| Formula | Symmetry | Case | Method | Remark | Surface energy [J/m2] |
|---|---|---|---|---|---|
| (101) AgCu4Zn5 surface | P4/mmm | 11.2 Å film | PET-OMAD-S (machine-learned potential) | - | 1.53 |
| (100) Y5CS5 surface | C2/m | 5.7 Å film | SevenNet-0 (machine-learned potential) | - | 1.21 |
| TaRu2 | I41/amd | (001) surface, 12.0 Å film | r2SCAN+SOC | doubtful: it includes the strain energy of another functional's geometry | 2.89 |
| (110) ScPt5Zn4 surface | P4/mmm | 8.2 Å film | PET-OMAD-S (machine-learned potential) | - | 1.52 |
| Ba2Zn | I4/mcm | (101) surface, 8.2 Å film | DFT (PBEsol) | - | 0.42 |
| (11-20) CoNi3 surface | P-6m2 | 4.9 Å film | hybrid DFT (HSE06) | doubtful: it includes the strain energy of another functional's geometry | 1.63 |
| (11-20) ordered SrMg0.5Zn0.5 surface | R3m | 7.1 Å film | r2SCAN+SOC | doubtful: it includes the strain energy of another functional's geometry | 0.53 |
| (100) Hf2Ga5 surface | P4/mbm | 14.0 Å film | MACE-MPA-0 (machine-learned potential) | - | 1.30 |
| (110) Ti2CoZn surface | P4/mmm | 4.2 Å film | DFT (PBEsol) | - | 1.95 |
| (110) MoRhPt surface | I4mm | 9.7 Å film | MACE-MPA-0 (machine-learned potential) | - | 2.57 |
| (11-20) Ba2PdCuP2 surface | P-6m2 | 4.2 Å film | SevenNet-0 (machine-learned potential) | - | 0.52 |
| FrCrSe2 | R-3m | (11-20) surface, 7.7 Å film | HISS | doubtful: it includes the strain energy of another functional's geometry | 0.34 |
| (010) MnIr2Ni6 surface | P-1 | 8.5 Å film | hybrid DFT (HSE06) | not the ground state; doubtful: it includes the strain energy of another functional's geometry | 2.10 |
| (100) Pd2Al surface | Pnma | 8.1 Å film | DFT (PBEsol) | - | 1.89 |
| Ta3W4 | I4/mmm | (001) surface, 11.3 Å film | DFT (r2SCAN) | - | 3.48 |
| (110) Zr4PdAu surface | P4/mmm | 9.3 Å film | r2SCAN+D3(BJ)-ATM | doubtful: it includes the strain energy of another functional's geometry | 2.03 |
| (100) V4Al3 surface | I4/mmm | 4.7 Å film | DFT (PBEsol) | - | 2.49 |
| (010) AgTl2CrCl6 surface | C2/m | 10.3 Å film | DFT (r2SCAN) | doubtful: it includes the strain energy of another functional's geometry | 0.25 |
| (100) BaSrBiF2 surface | I4mm | 6.2 Å film | hybrid DFT (HSE06) | doubtful: it includes the strain energy of another functional's geometry | 0.51 |
| (10-10) Pd6SiSb2 surface | P-62m | 12.1 Å film | DFT (r2SCAN) | - | 0.83 |
| (010) RbK2I3 surface | Immm | 10.7 Å film | DFT (r2SCAN) | - | 0.10 |
| (11-20) ordered In0.6Al0.4P0.2Sb0.8 surface | R3m | 8.8 Å film | DFT (r2SCAN) | - | 0.49 |
| (100) La2Cu2O5 surface | C2/m | 6.1 Å film | OFR2 | doubtful: it includes the strain energy of another functional's geometry | 0.64 |
| (110) MoCu4 surface | I4/mmm | 5.4 Å film | PET-OMat-S (machine-learned potential) | - | 1.95 |